Q: What does r²SCAN ΔSCF on r²SCAN+rVV10 geometries give for a surface Ru atom (bonded to 9 Ru, and to Cl and Ta of the adsorbate; level with the adsorbate-free surface's top heavy atom) beside the adsorbed product of the step TaCl5 → TaCl4* + Cl* on bare Ru(0001) surface (adsorbate coverage of 0.99 per nm²) (remark: its lab check passed, but had no case like this; the product may have lower forms)?
A: The Ru 3d5/2 binding energy (referenced to the Fermi level, calibrated to one measured line) is 279.74 eV, the Ru 3d5/2 core-level shift with respect to the substrate line is -0.26 eV, the Ru 3d5/2 initial-state shift vs. the substrate line is -0.21 eV and the Ru 3d5/2 XPS shift due to final-state effects, measured from the substrate's own peak is -0.05 eV.